DFT results

compound; space group; system; theory; computed largest energy gap near the Fermi level [eV]; computed HOMO-LUMO energy gap ΔE_HL [eV]
trigonal silver fulminate (AgNCO); R-3; Hg substituting for Ag, 1 in 6; HSE06; 2.969; 0.000